When ordered ZnTe<sub>0.25</sub>S<sub>0.25</sub>Se<sub>0.5</sub> (space group Cm) (uniaxially strained by -2.4% along [010]) is calculated with PET-OMat-S (machine-learned potential), the mean atomic volume is 24 Å3/atom.